ScPtAu2 (space group P4mm) was studied in r2SCAN, where its plasma frequency equals 5.08 eV, its rms Fermi velocity equals 8.17 ×10⁵ m/s, its resistivity times mean free path equals 15.9 ×10⁻¹⁶ Ω m², its lowest plasma frequency equals 4.36 eV, its highest plasma frequency equals 5.40 eV and its resistivity times mean free path along best axis equals 14.2 ×10⁻¹⁶ Ω m².
Within r2SCAN, monoclinic Pd2Ni2TiZrHfAs4 (space group #6) is found to have a plasma frequency of 1.03 eV, a rms Fermi velocity of 2.24 ×10⁵ m/s, a resistivity times mean free path of 111 ×10⁻¹⁶ Ω m², a lowest plasma frequency of 0.81 eV, a highest plasma frequency of 1.13 eV and a resistivity times mean free path along best axis of 87.9 ×10⁻¹⁶ Ω m².
Within r2SCAN, hexagonal RhZr6Se2 (space group #189) is found to have a plasma frequency of 3.22 eV, a rms Fermi velocity of 3.78 ×10⁵ m/s, a resistivity times mean free path of 18.8 ×10⁻¹⁶ Ω m², a lowest plasma frequency of 1.87 eV, a highest plasma frequency of 4.91 eV and a resistivity times mean free path along best axis of 8.30 ×10⁻¹⁶ Ω m².
Within r2SCAN, orthorhombic AlNi2MgY8 (space group #44) is found to have a plasma frequency of 1.32 eV, a rms Fermi velocity of 1.42 ×10⁵ m/s, a resistivity times mean free path of 45.2 ×10⁻¹⁶ Ω m², a lowest plasma frequency of 1.20 eV, a highest plasma frequency of 1.38 eV and a resistivity times mean free path along best axis of 42.0 ×10⁻¹⁶ Ω m².